First-principles data

SrZn2Ge2 [C2/m] by r²SCAN => main component Vzz of the EFG tensor at Sr 1.89 ×10²¹ V/m², strontium electric field gradient (EFG) asymmetry parameter 0.22, magnitude of CQ(Sr) 13.9 MHz, frequency of the uppermost Sr NQR line 2.31 MHz, main component Vzz of the EFG tensor at Zn 1.49 ×10²¹ V/m², zinc electric field gradient (EFG) asymmetry parameter 0.92
orthorhombic Sn2Ba3Ge2 [Immm, #71] by r²SCAN => main component Vzz of the EFG tensor at Sn -19.9 ×10²¹ V/m², tin electric field gradient (EFG) asymmetry parameter 0.43, main component Vzz of the EFG tensor at Ge -10.8 ×10²¹ V/m², germanium electric field gradient (EFG) asymmetry parameter 0.05, magnitude of CQ(Ge) 51.4 MHz, frequency of the uppermost Ge NQR line 8.57 MHz
MnSnS2 [R-3m] by r²SCAN => main component Vzz of the EFG tensor at Mn -0.11 ×10²¹ V/m², manganese electric field gradient (EFG) asymmetry parameter 0.00, magnitude of CQ(Mn) 0.860 MHz, frequency of the uppermost Mn NQR line 0.258 MHz, main component Vzz of the EFG tensor at Sn 10.1 ×10²¹ V/m², tin electric field gradient (EFG) asymmetry parameter 0.00
RbLiNbF6 [P-31c] by r²SCAN => main component Vzz of the EFG tensor at F 4.52 ×10²¹ V/m², fluorine electric field gradient (EFG) asymmetry parameter 0.66
Sc4GeSe3 [Cmmm] by r²SCAN => main component Vzz of the EFG tensor at Ge -0.48 ×10²¹ V/m², germanium electric field gradient (EFG) asymmetry parameter 0.11, magnitude of CQ(Ge) 2.27 MHz, frequency of the uppermost Ge NQR line 0.378 MHz
Ca3Mg2Ag [Cmmm] by r²SCAN => main component Vzz of the EFG tensor at Ag 1.37 ×10²¹ V/m², silver electric field gradient (EFG) asymmetry parameter 0.32
tetragonal GaCo2MnN [P4/mmm, #123] by r²SCAN => main component Vzz of the EFG tensor at N -1.75 ×10²¹ V/m², nitrogen electric field gradient (EFG) asymmetry parameter 0.00, magnitude of CQ(N) 0.865 MHz, frequency of the uppermost N NQR line 0.649 MHz
monoclinic NiHf4Ge4 [C2/m, #12] by r²SCAN => main component Vzz of the EFG tensor at Ni -4.27 ×10²¹ V/m², nickel electric field gradient (EFG) asymmetry parameter 0.71, magnitude of CQ(Ni) 16.7 MHz, frequency of the uppermost Ni NQR line 9.04 MHz
tetragonal Sn2AgCa2 [P4/mbm, #127] by r²SCAN => main component Vzz of the EFG tensor at Sn -23.2 ×10²¹ V/m², tin electric field gradient (EFG) asymmetry parameter 0.04
monoclinic Sc6Sb3TeSe2 [C2/m, #12] by r²SCAN => main component Vzz of the EFG tensor at Te -3.30 ×10²¹ V/m², tellurium electric field gradient (EFG) asymmetry parameter 0.05, main component Vzz of the EFG tensor at Se -1.60 ×10²¹ V/m², selenium electric field gradient (EFG) asymmetry parameter 0.30
C8H8AgF3N4O3S [P-1] by r2SCAN+rVV10 => main component Vzz of the EFG tensor at Ag -15.9 ×10²¹ V/m², silver electric field gradient (EFG) asymmetry parameter 0.27, main component Vzz of the EFG tensor at S 2.84 ×10²¹ V/m², sulfur electric field gradient (EFG) asymmetry parameter 0.21, magnitude of CQ(S) 4.76 MHz, frequency of the uppermost S NQR line 2.40 MHz
rhombohedral ThGdAs2 [R-3m, #166] by r2SCAN+rVV10 => main component Vzz of the EFG tensor at Gd -0.76 ×10²¹ V/m², gadolinium electric field gradient (EFG) asymmetry parameter 0.13, magnitude of CQ(Gd) 23.4 MHz, frequency of the uppermost Gd NQR line 11.7 MHz, main component Vzz of the EFG tensor at Th 2.33 ×10²¹ V/m², thorium electric field gradient (EFG) asymmetry parameter 0.07
Tb3Ga5O12 [Ia-3d] by r²SCAN => main component Vzz of the EFG tensor at O 6.05 ×10²¹ V/m², oxygen electric field gradient (EFG) asymmetry parameter 0.64, magnitude of CQ(O) 3.75 MHz, frequency of the uppermost O NQR line 1.05 MHz
monoclinic ThSrNa2Br8 [P2/m, #10] by r2SCAN+rVV10 => main component Vzz of the EFG tensor at Na 0.56 ×10²¹ V/m², sodium electric field gradient (EFG) asymmetry parameter 0.25, magnitude of CQ(Na) 1.40 MHz, frequency of the uppermost Na NQR line 0.709 MHz, main component Vzz of the EFG tensor at Sr -8.19 ×10²¹ V/m², strontium electric field gradient (EFG) asymmetry parameter 0.41
trigonal PuPdNiO6 [P-31c, #163] by r2SCAN+U => main component Vzz of the EFG tensor at Ni -0.49 ×10²¹ V/m², nickel electric field gradient (EFG) asymmetry parameter 0.00, magnitude of CQ(Ni) 1.92 MHz, frequency of the uppermost Ni NQR line 0.959 MHz, main component Vzz of the EFG tensor at O 10.5 ×10²¹ V/m², oxygen electric field gradient (EFG) asymmetry parameter 0.98
Rb2KInBr4 [P2/m] by r2SCAN+rVV10 => main component Vzz of the EFG tensor at K 0.34 ×10²¹ V/m², potassium electric field gradient (EFG) asymmetry parameter 0.03, magnitude of CQ(K) 0.496 MHz, frequency of the uppermost K NQR line 0.248 MHz, main component Vzz of the EFG tensor at In 0.47 ×10²¹ V/m², indium electric field gradient (EFG) asymmetry parameter 0.82